Crystal  Space group  System  Method  Remark  net spin magnetic moment per cell [Bohr magnetons]  Maximum local spin moment [Bohr magnetons]
Sc2BiFeO6  R3, no. 146  Co_Fe center, 1 in 4  DFT-PBEsol  -  19  3.934
Hf2ZrS3Se3  P3m1, no. 156  Br_S center (site 3 of 3), 1 in 12  DFT (LDA)  doubtful  0.196  0.035
sodium manganese(III) oxide (NaMnO2)  P-1, no. 2  neutral V_Mn center, 32-atom cell  WC  -  5  3.382
Mo2SeTe3  P3m1  Cl substituting for Se (site 2 of 2), 12.5% Cl  PBEsol0  -  1  0.782